Calculated properties

WMo₃Te₈ (space group P6̄m2, hexagonal), uniaxial ε_[11̄00] = +3%, ε_⊥ = 0 | HSE06@PBE | computed minimum direct band gap: 1.254 eV
DyY (space group P6̄m2, hexagonal) | LDA (VWN) | DOS near E_F (about ±0.2 eV): 6.584 states/eV per atom | avg. Fermi velocity v_F: 0.709 10⁵ m/s | spin polarization near the Fermi level: -75.65 % | maximum spin magnetic moment on a single atom: 4.711 μB
Cd3Mg5S8 (space group P3m1) | PBEsol | formation energy from the elements: -1.11 eV per atom
TiMoN₂ (space group P3̄m1, trigonal), under biaxial strain of +1.5% in the (0001) plane, other dimensions fixed | r2SCAN (remark: doubtful) | DOS near E_F (about ±0.2 eV): 0.329 states/eV per atom
YLuSi₂O₇ (space group C2/m, monoclinic) | r2SCAN | calculated density: 5.088 g/cc | nearest-neighbor distance averaged over all atoms: 1.737 Å | unit-cell edge length a: 10.47 Å | length of lattice vector b: 8.912 Å | c: 6.830 Å | interaxial angle β in the conventional cell: 117.8 deg
WMoN₂Cl₂ (space group P6̄m2, hexagonal), under 5 GPa | LDA | DOS near E_F (about ±0.2 eV): 0.610 states/eV per atom
MgSiN2 (space group R3m) | PET-MAD-S 1.6 (machine-learned potential) | average volume per atom: 10.8 Å³/atom
InGaAlN₃ (space group Cm, monoclinic) | PBEsol | minimum first-shell coordination distance d_min of N: 1.869 Å | largest N–ligand distance in the first coordination shell: 2.147 Å